First-principles data

compound, symmetry, functional, work function [eV]
(20-1)-oriented LiMgAg3 surface, P21/m, r2SCAN meta-GGA, 3.98
(310)-oriented B2 TiRu surface, -, r2SCAN meta-GGA, 3.67